Simulation summary

crystal; case; theory; height of P above the clean surface's top atoms [Å]; distance from P to the nearest Ni [Å]; Bader charge of P [e]; change in the slab's magnetic moment [μB]
atomic P on the ferromagnetic Ni(111) surface; 2.1 P atoms/nm², most stable site; rev-vdW-DF2; 1.60; 2.14; 0.01; -1.2